DFT results

Formula, Space group, Functional, Remark, ΔEf [eV atom⁻¹]
tetragonal InGaAlBP4, "I-4, no. 82", DFT (PBEsol), -, -0.3
orthorhombic PdCd2Ga, "Fmmm, no. 69", DFT (PBEsol), -, -0.2
LaRhIn2, Cmcm, r2SCAN meta-GGA, -, -0.8
trigonal Sc6Sn2N, "P-3m1, no. 164", r2SCAN+rVV10, -, -1.0
rhombohedral Lu2PbI2, "R-3m, no. 166", rVV10, -, -1.0
cubic MgZrRu4, "F-43m, no. 216", optB88-vdW, -, -0.2
trigonal SnSSe, "P-3m1, no. 164", r2SCAN+D3(BJ), -, -0.5
orthorhombic Ag2Au, "Immm, no. 71", DFT-LDA, doubtful: it includes the strain energy of another functional's geometry, 0.0
orthorhombic ReNbB2, "Amm2, no. 38", SOGGA11, -, -0.4
hexagonal RbBaSb, "P63/mmc, no. 194", HSE06 hybrid DFT, -, -0.9
Mo3S3Se2Te, P3m1, vdW-DF3-opt2, -, -0.5
Ta2Sn, I4/mmm, MACE-MPA-0 (machine-learned potential), -, 0.0